{"compound": "NiCaO3", "space_group": "No. 62", "method": "r2SCAN+U", "D_calc [g/cc]": 4.73, "formation energy ΔEcp relative to the most competing phases [meV/atom]": 104, "total density of states (TDOS) at EF [per eV per atom]": 0.26}